[PBEsol on HSE06 geometries] sapphire (alumina), Al-site Ru (RuAl), charge +1, spin 1, about C1 symmetry, nucleus: Ru with 6 O at 1.93 to 1.99 Å, part of the defect and with the most spin (remark: transition-metal guests' couplings missed their lab check; the orbital term is left out, and may be large): ¹⁰¹Ru isotropic hyperfine constant = 48.5 MHz, dipolar hyperfine coupling T of ruthenium-101 (A∥ = a_iso + 2T) = -18.3 MHz
[ωB97M-V/SMD//B3LYP-D4] the first transition state in the aqueous cleavage of the Si-N bond of Si(NH2)3-NH2 (a cluster model of silicon nitride) by HF2⁻, no further explicit waters, etchant at 1 mol/L, associative path; at this point: Si-F forms: Wiberg index of the scissile Si–N bond to the leaving group = 0.78, IAO-derived charge of the silicon center = 1.76 e, IAO partial charge of the leaving nitrogen atom = -1.07 e, Wiberg bond index of the forming Si–F bond = 0.15